First-principles data

crystal, space group, case, functional, remark, result
PtNi3Ge2Si2, Pm, (001) in-plane biaxial strain of +0.75%, SevenNet-l3i5 (machine-learned potential), -, "energy difference ΔE with respect to the unstrained lattice 0.703 meV/atom; average in-plane normal stress (+ tensile, − compressive) 1.089 GPa"
diopside (CaMgSi2O6), C2/c, (001) in-plane biaxial strain of -1%, LDA, -, "energy difference ΔE with respect to the unstrained lattice 1.997 meV/atom; average in-plane normal stress (+ tensile, − compressive) -2.675 GPa"
TiMo2Ni9, R3m, "ε_[0001] = -1%, uniaxial", PET-OMat-S (machine-learned potential), -, "energy difference ΔE with respect to the unstrained lattice 0.998 meV/atom; uniaxial stress (+ tensile, − compressive) -2.690 GPa"
ordered Sn0.5Ge0.5, Pmma, +1.5% [100]/[010] shear strain, PET-OMAD-S (machine-learned potential), -, energy difference ΔE with respect to the unstrained lattice 0.356 meV/atom; shear stress σ_s 0.256 GPa
hexagonal WO3, P6/mmm, (10-10) in-plane biaxial strain of -3%, PBEsol, -, "energy difference ΔE with respect to the unstrained lattice 48.36 meV/atom; average in-plane normal stress (+ tensile, − compressive) -17.40 GPa"
cubic perovskite PbSnO3, Pm-3m, "ε = +2% along [001], all other strain components zero", PBEsol, -, "energy difference ΔE with respect to the unstrained lattice 4.237 meV/atom; uniaxial stress (+ tensile, − compressive) 5.290 GPa"
GeSi2, C2/c, "under biaxial strain of -3.6% in the (001) plane, other dimensions fixed", PBE, doubtful, energy difference ΔE with respect to the unstrained lattice 39.38 meV/atom
Mn3Co2Ni7, P2/m, (001) in-plane biaxial strain of -0.8%, MACE-MPA-0 (machine-learned potential), -, "energy difference ΔE with respect to the unstrained lattice 1.698 meV/atom; average in-plane normal stress (+ tensile, − compressive) -3.010 GPa"
CaCdCo4O8, F-43m, (001) in-plane biaxial strain of +1%, PBE, -, "energy difference ΔE with respect to the unstrained lattice 0.663 meV/atom; average in-plane normal stress (+ tensile, − compressive) 1.196 GPa"
ordered Si0.5Ge0.5, Pmma, (001) in-plane biaxial strain of -1%, PBE, -, "energy difference ΔE with respect to the unstrained lattice 2.136 meV/atom; average in-plane normal stress (+ tensile, − compressive) -1.501 GPa"
InAlAsBi, Pmm2, -3% biaxial strain in the (100) plane, PBEsol, -, "energy difference ΔE with respect to the unstrained lattice 16.09 meV/atom; average in-plane normal stress (+ tensile, − compressive) -2.862 GPa"
Cu3Au-type TiZn3, -, "ε = +2% along [110], all other strain components zero", SevenNet-l3i5 (machine-learned potential), -, "energy difference ΔE with respect to the unstrained lattice 2.774 meV/atom; uniaxial stress (+ tensile, − compressive) 2.852 GPa"
BaSb2O6, P-31m, (11-20) in-plane biaxial strain of -3.6%, PET-MAD-S 1.6 (machine-learned potential), -, "energy difference ΔE with respect to the unstrained lattice 18.95 meV/atom; average in-plane normal stress (+ tensile, − compressive) -5.504 GPa"
ordered CsCl0.5Br0.5, P4mm, "under biaxial strain of -1.5% in the (001) plane, other dimensions fixed", PBE, -, "energy difference ΔE with respect to the unstrained lattice 2.594 meV/atom; average in-plane normal stress (+ tensile, − compressive) -0.563 GPa"
HfSiO4, F-43m, "under biaxial strain of -2.4% in the (001) plane, other dimensions fixed", PBE, -, "energy difference ΔE with respect to the unstrained lattice 20.65 meV/atom; average in-plane normal stress (+ tensile, − compressive) -5.948 GPa"
Ag2CuSn, Pmm2, "under biaxial strain of +1.6% in the (001) plane, other dimensions fixed", PET-OMAD-S (machine-learned potential), -, "energy difference ΔE with respect to the unstrained lattice 5.569 meV/atom; average in-plane normal stress (+ tensile, − compressive) 3.100 GPa"